Simulation summary

[HSE06 on r2SCAN+rVV10 geometries] suspended 6-cation-layer-thick TiO2 membrane cut parallel to the (112) plane of anatase (I41/amd), each face with 1 extra O in peroxide form per 29 Å² surface cell (remark: not checked against measurements; the k-mesh can miss a band edge): depth of the bulk conduction band minimum below the mean vacuum level of the two faces = 5.38 eV
[HSE06 on r2SCAN+rVV10 geometries] a free-standing (100) film of 8 cation layers cut from cubic (fluorite, Fm-3m) CeO2, bare (remark: not checked against measurements; the k-mesh can miss a band edge): depth of the bulk conduction band minimum below the mean vacuum level of the two faces = 4.79 eV
[HSE06 on r2SCAN+rVV10 geometries] free-standing (100) film of 4 cation layers cut from body-centred tetragonal (P42/mnm) AlN, indices based on a 5.3 × 5.3 × 3.1 Å unit cell, bare surfaces (remark: not checked against measurements; the k-mesh can miss a band edge): depth of the bulk conduction band minimum below the mean vacuum level of the two faces = 1.38 eV
[one-shot HSE06 on r2SCAN+rVV10 orbitals and geometries] free-standing (111) slab of polar orthorhombic (Pca21) HfO2 with 8 cation layers, polar axis [001], coverage of 4 H2O per 45 Å² on each face, with 1 H⁺ per 45 Å² shifted from the positive face to the negative face (remark: not checked against measurements; some molecules are loosely bound and turn easily; sensitive to the arrangement of H; the k-mesh can miss a band edge): electron affinity from the bulk CBM at the positive polar surface = 0.85 eV, EA (bulk band edge, negative polar face) = -0.34 eV
[r2SCAN+rVV10] a free-standing (010) film of 6 cation layers cut from antipolar orthorhombic (Pbca) ZrO2, indexed on a 10.1 × 5.3 × 5.1 Å cell, with 5 H2O taken up on each face per 51 Å² cell (remark: not checked against measurements; some molecules are loosely bound and turn easily; sensitive to the arrangement of H; the k-mesh can miss a band edge): depth of the bulk conduction band minimum below the mean vacuum level of the two faces = 2.27 eV
[one-shot HSE06 on r2SCAN+rVV10 orbitals and geometries] unsupported 6-cation-layer Hf0.5Zr0.5O2 (001) slab cleaved from the monoclinic P21/c phase, hafnium planes alternating with zirconium planes, each surface having 2 oxygen atom(s) per 27 Å² cell replaced with 2 fluorine atoms apiece (remark: not checked against measurements; the k-mesh can miss a band edge): depth of the bulk conduction band minimum below the mean vacuum level of the two faces = 4.65 eV
[one-shot HSE06 on r2SCAN+rVV10 orbitals and geometries] free-standing (0001) film of 6 cation layers cut from hexagonal (P-3m1) La2O3, indices based on a 3.9 × 3.9 × 6.1 Å unit cell, bare surfaces (remark: not checked against measurements; the k-mesh can miss a band edge): depth of the bulk conduction band minimum below the mean vacuum level of the two faces = 0.88 eV
[one-shot HSE06 on r2SCAN+rVV10 orbitals and geometries] a free-standing (01-12) film of 7 cation layers cut from α (corundum, R-3c) Ga2O3, indexed on a 5.0 × 5.0 × 13.4 Å cell, bare (remark: not checked against measurements; the k-mesh can miss a band edge): electron affinity from the bulk band edge for the surface with the higher vacuum level = 4.83 eV, Eea relative to the bulk conduction-band edge (face with the lower vacuum energy) = 3.51 eV
[one-shot HSE06 on r2SCAN+rVV10 orbitals and geometries] freestanding SnO2 thin film with (100) surfaces and 6 cation layers derived from the orthorhombic α-PbO2-type structure (Pbcn), reference cell for hkl: 4.7 × 5.7 × 5.2 Å, adsorbate loading per face: 2 HF per 30 Å² (remark: not checked against measurements; sensitive to the arrangement of H; a one-shot gap may be too wide; the k-mesh can miss a band edge): depth of the bulk conduction band minimum below the mean vacuum level of the two faces = 6.32 eV